vapor-phase conversion of Pt(CH$_{3}$)$_{2}$ into PtH(CH$_{3}$)$_{2}$F via HF oxidative addition
functional: ωB97X-D3(BJ)
Hirshfeld charge on the Pt in the product: 0.47 e